Formula & Space group & Functional & Remark & Enthalpy of formation [eV per atom] & experimental value \\
\hline
Y4SeS4 & C2/m, No. 12 & PET-MAD-S 1.6 (machine-learned potential) & - & -2.3 & - \\
intermetallic Rh3Ni2Cu & P3m1, No. 156 & DFT-r2SCAN & - & 0.1 & - \\
In2Sc3Ga2P7 (indium scandium gallium phosphide) & I4mm, No. 107 & MACE-MPA-0 (machine-learned potential) & - & -0.6 & - \\
CuMoF6 (copper molybdenum fluoride) & R-3, No. 148 & WC & doubtful: it includes the strain energy of another functional's geometry & -2.2 & - \\
FeGa6Ge2 (iron gallium germanide) & P-62m, No. 189 & DFT-PBEsol & - & 0.0 & - \\
Be2SnPbAs4 (beryllium tin lead arsenide) & I-4, No. 82 & DFT-r2SCAN & - & -0.2 & - \\
lithium gallium ditelluride (LiGaTe2) & I4/mcm, No. 140 & DFT-HSE06 & doubtful: it includes the strain energy of another functional's geometry & -0.6 & - \\
Cu2Sc4AsPSe4 & C222, No. 21 & PET-OMAD-S (machine-learned potential) & - & -0.9 & - \\
BaAg2SnSe4 (barium silver tin selenide) & I-42m, No. 121 & DFT-HSE06 & - & -0.9 & - \\
sodium monoxide (Na2O) & Pnma, No. 62 & MACE-MPA-0 (machine-learned potential) & - & -1.2 & Na2O (anti-fluorite, Fm-3m): formation enthalpy = -99.4 kcal/mol (298 K) \\
intermetallic CoPd6Al & P4/mmm, No. 123 & PET-OMat-S (machine-learned potential) & not the ground state & -0.3 & - \\
Al4NP2Sb & Amm2, No. 38 & LAK & doubtful: it includes the strain energy of another functional's geometry & -0.4 & - \\